Calculated properties

r2SCAN+rVV10 run on originally adsorbate-free amorphous Al2O3 following an uptake of 9.9 HBr per nm², 1.11 nm² supercell (remark: a rebuilt layer, which a real surface needn't reach; from a provisional projection; one patch of a glass that a learned potential made) finished: mean Br-Al ICOHP (added Br bonded to 1 Al) = -6.33 eV, mean Br-Al bond order ICOBI (added Br bonded to 1 Al) = 0.86